{"formula": "1T-HfSe2", "sg": "P-3m1", "case": "sheet, 4 layers", "xc": "MACE-MPA-0+D3(BJ) (machine-learned potential)", "cleaving energy [J/m^2]": 0.49}